First-principles data

crystal  space group  case  functional  lattice constant a [Å]  lattice constant c [Å]  mean distance from the doped site to its 6 nearest neighbours [Å]  change in volume per atom [%]
Pt2Si3  P63/mmc  Bi substituting for Si (6-fold site), 16.7% Bi  DFT-r2SCAN  3.959  12.98  2.985  10.85